DFT results

PET-OMAD-S (machine-learned potential) gives Mn (space group #166) (-2% biaxial strain in the (0001) plane) an elastic strain energy of 15.07 meV per atom and an average in-plane stress (σxx + σyy)/2 (tensile > 0) of -11.17 GPa.

CHGNet 0.3.0+D3(BJ) (machine-learned potential) gives Rb₄HClBr₂ (space group #10) (-2% uniaxial strain along [001]) an elastic strain energy of 0.570 meV per atom and a σ_uniaxial (tensile > 0) of -0.229 GPa.

rVV10 predicts that Sn₂TiS₂Se₄ (space group #164) (+3% biaxial strain in the (0001) plane, other dimensions held) has an elastic strain energy of 17.29 meV per atom and an average in-plane stress (σxx + σyy)/2 (tensile > 0) of 3.498 GPa.

DFT-PBEsol predicts that WMo₂Cr (space group #216) (-2.25% biaxial strain in the (001) plane, other dimensions held) has an elastic strain energy of 33.69 meV per atom and an average in-plane stress (σxx + σyy)/2 (tensile > 0) of -17.19 GPa.

DFT-PBEsol predicts that HfZr₂TiO₈ (space group #111) (+1% biaxial strain in the (100) plane, other dimensions held) has an elastic strain energy of 3.521 meV per atom and an average in-plane stress (σxx + σyy)/2 (tensile > 0) of 5.136 GPa.

OFR2 gives Ga₂Al₂PAs₃ (space group #42) (+1.5% biaxial strain in the (001) plane) an elastic strain energy of 3.665 meV per atom and an average in-plane stress (σxx + σyy)/2 (tensile > 0) of 1.749 GPa.

PET-OMat-S (machine-learned potential) predicts that ilmenite-type NiTiO₃ (+3% uniaxial strain along [1-100]) (remark: not the ground state) has an elastic strain energy of 6.231 meV per atom and a σ_uniaxial (tensile > 0) of 6.492 GPa.

MACE-MPA-0 (machine-learned potential) predicts that ScCdNi₄ (space group #216) (+2% uniaxial strain along [001]) has an elastic strain energy of 2.398 meV per atom and a σ_uniaxial (tensile > 0) of 2.785 GPa.

PET-OMat-S (machine-learned potential) predicts that hexagonal Fe₃Sn (-0.5% uniaxial strain along [1-100]) has an elastic strain energy of 0.166 meV per atom and a σ_uniaxial (tensile > 0) of -0.739 GPa.

PET-MAD-S 1.6 (machine-learned potential) gives rocksalt NbC (space group #225) (+2.25% uniaxial strain along [111], other dimensions held) an elastic strain energy of 5.510 meV per atom and a σ_uniaxial (tensile > 0) of 7.352 GPa.

DFT-r2SCAN gives AuCd-type MoIr (-3% uniaxial strain along [001], other dimensions held) (remark: doubtful) an elastic strain energy of 26.49 meV per atom.

DFT-r2SCAN predicts that InGa₂BP₄ (space group #160) (+1% biaxial strain in the (0001) plane) has an elastic strain energy of 2.207 meV per atom and an average in-plane stress (σxx + σyy)/2 (tensile > 0) of 1.793 GPa.

DFT-PBEsol predicts that Mg₂Zn₂S₃Se (space group #6) (-0.8% uniaxial strain along [010]) has an elastic strain energy of 0.291 meV per atom and a σ_uniaxial (tensile > 0) of -0.540 GPa.

DFT-r2SCAN gives K3HCl2 (space group P-3m1) (-0.75% uniaxial strain along [11-20]) an elastic strain energy of 0.102 meV per atom and a σ_uniaxial (tensile > 0) of -0.153 GPa.

DFT-PBEsol gives CdBe₃S₃Se (space group #25) (-3% uniaxial strain along [100]) an elastic strain energy of 6.225 meV per atom and a σ_uniaxial (tensile > 0) of -3.843 GPa.

DFT (LDA) gives Al₂PAs (space group #156) (+3% uniaxial strain along [0001], other dimensions held) an elastic strain energy of 9.446 meV per atom and a σ_uniaxial (tensile > 0) of 4.722 GPa.